1. cubic WMnFe₄ (space group F4̄3m), neutral V_{W}, 24-atom simulation cell: TM (remark: doubtful) net spin moment of the cell 43.57 μB
2. rhombohedral Y₂Pt₆Si (space group R3̄m): DFT-PBEsol elastic constant C33 267.5 GPa, elastic constant C44 53.20 GPa, Poisson's ratio (Hill average) 0.345, longitudinal speed of sound in a polycrystal 4.356 km/s, transverse speed of sound in a polycrystal 2.121 km/s, elastic Debye temperature 274.6 K
3. ZrTiCu (space group I4mm): DFT-r2SCAN volume 17.2 Å³/atom
4. HfTiNb6 (space group Cmmm), W substituting for Nb (next to 2 Hf, 10 Nb and 2 Ti), 1 in 24: DFT-PBEsol density of states within about 0.4 eV of the Fermi level 1.467 states/eV per atom
5. hexagonal Mg₂Ga (space group P6̄2m), Cd_{Mg} (next to 6 Ga and 6 Mg), 1/24 substitution: WC density of states within about 0.4 eV of the Fermi level 0.395 states/eV per atom
6. β-dichromium nitride, (101̄0)-oriented surface, 16.3 Å thick film: HSE12s calculated band gap 0.00 eV; vs measured: bulk Cr2N (P-31m): band gap = 0 eV (metallic, no gap)
7. trigonal Li₂BaSrBi₂ (space group P3̄m1), (112̄0)-oriented surface, 7.4 Å thick film: HSE12s calculated smallest direct gap 0.856 eV
8. tetragonal Gd₄MnFe₃Si₄ (space group I4̄2m): DFT-PBEsol density 7.614 g/cm³, mean distance to the nearest neighbour 2.501 Å, lattice constant a 5.666 Å, lattice constant c 13.10 Å, mean distance from Mn to its 4 nearest neighbours 2.335 Å, mean distance from Fe to its 4 nearest neighbours 2.315 Å
9. MgY2Ag, (110) film, about 10 Å thick, with Au for the outermost Ag: DFT-HSE06 work function 3.68 eV
10. hexagonal CaMg₆Zn₆ (space group P6/mmm), (101̄1)-oriented surface, 8.4 Å thick film: DFT-HSE06 calculated band gap 0.00 eV
11. orthorhombic Sc₂Co₂Si (space group Immm), (100)-oriented surface, 7.5 Å thick film: DFT-r2SCAN density of states within about 0.2 eV of the Fermi level 0.885 states/eV per atom
12. triclinic TiN₃Cl₃ (space group P1̄): r2SCAN+D3(BJ) lattice constant a 5.789 Å, lattice constant c 7.506 Å
13. La2AlGe2 (space group P4/mbm), neutral H interstitial, 30-atom cell: DFT-HSE06 density of states within about 0.4 eV of the Fermi level 0.393 states/eV per atom
14. chalcopyrite magnesium silicon phosphide, Ta_{Mg}, 1/10 substitution: mBJ net spin moment of the cell 1 μB, largest spin moment on one atom 0.526 μB
15. tetragonal V₂PdCu (space group P4/mmm), neutral v_{V}, vs. pure elements, 32 atoms/cell: MACE-MPA-0 (machine-learned potential) formation energy 1.64 eV
16. Ti3Cr2Si3 (space group P63/mcm), neutral H interstitial, 32-atom cell: DFT-HSE06 (remark: doubtful: the average over energy may be far from the value at the Fermi level itself, and can even change the other way) density of states within about 0.4 eV of the Fermi level 0.455 states/eV per atom
17. trigonal KMnSbCl₆ (space group P312), neutral Hᵢ, vs. pure elements, 27 atoms/cell: DFT-HSE06 (remark: doubtful: it includes the strain energy of another functional's geometry) formation energy 1.88 eV
18. FePd2O6 (space group P-31m), sheet, 3 layers: DFT-r2SCAN work function 7.21 eV
19. orthorhombic HfPdGa₂ (space group Pnma): DFT-PBEsol (remark: without LO-TO splitting) highest zone-center phonon frequency 244 cm-1
20. SrNi12B6 (space group R-3m): DFT-HSE06 density of states within about 0.4 eV of the Fermi level 0.324 states/eV per atom
21. monoclinic ScMo₅ (space group C2/m), (100)-oriented surface, 19.1 Å thick film: DFT-r2SCAN mean distance to the nearest neighbour 2.641 Å, distance between the film's outermost nuclei 17.71 Å, shortest distance between two atoms 2.261 Å
22. tetragonal ordered Ba₀.₅Ca₀.₅Te₂ (space group P4/nbm), (100)-oriented surface, 3.4 Å thick film: DFT-HSE06 ionization energy 5.00 eV
23. monoclinic In₅N₂P₃ (space group Cm), (010)-oriented surface, 5.8 Å thick film: SevenNet-l3i5 (machine-learned potential) surface energy 0.65 J/m2
24. monoclinic InGa₅TeSe₅ (space group Cm), nanosheet, 1 monolayer: PBEsol+D3 (remark: doubtful) ionization energy 5.41 eV